chalcopyrite ZnGeAs2: calculated and measured properties

Transverse speed of sound: expt.: 2.73 km/s | calculated: r²SCAN+D4 2.88 km/s; vdW-DF-cx 2.71 km/s; DFT (PBEsol) 2.739 km/s; PBE+D3 2.713 km/s; BLYP 2.68 km/s; MACE-MPA-0 (machine-learned potential) 2.318 km/s; vdW-DF2 2.56 km/s; DFT (PBE) 2.7 km/s; revTPSS 2.71 km/s; DFT-LDA 2.79 km/s; rev-vdW-DF2 2.69 km/s; WC 2.725 km/s; r2SCAN meta-GGA 2.88 km/s; PET-MAD-S 1.6 (machine-learned potential) 2.716 km/s
Formation energy: expt.: -73.2 kJ/mol, or -0.19 eV/atom (formation enthalpy) | calculated: revPBE+D3 -0.075 eV/atom; MS2 -0.159 eV/atom; DFT (PBE) -0.166 eV/atom; optB88-vdW -0.166 eV/atom; vdW-DF2 -0.176 eV/atom; PBE0 -0.229 eV/atom; DFT (PBEsol) -0.128 eV/atom; PET-OMAD-S (machine-learned potential) -0.128 eV/atom; PET-OMAD-S+D3(BJ) (machine-learned potential) -0.073 eV/atom; r2SCAN meta-GGA -0.229 eV/atom; HSE06 hybrid DFT -0.227 eV/atom; DFT-LDA -0.133 eV/atom; BLYP -0.181 eV/atom; AM05 -0.14 eV/atom
Band gap: expt.: 1.15 eV (chalcopyrite, at Γ); 1.16 eV (thermal gap, extrapolated to 0 K, conductivity) | calculated: mBEEF 0.53 eV; mBJ 1.06 eV; revPBE 0.00 eV; DFT-LDA 0.22 eV; r2SCAN meta-GGA 0.60 eV; PBE0 1.62 eV; PBEsol0 1.47 eV; GW (G0W0@HSE06) 1.29 eV; DFT (PBEsol) 0.15 eV; HSE06 with spin-orbit coupling 1.03 eV; mTASK 1.11 eV; PBE+D3(BJ) 0.20 eV; DFT (PBE) 0.00 eV; HSE06 hybrid DFT 1.04 eV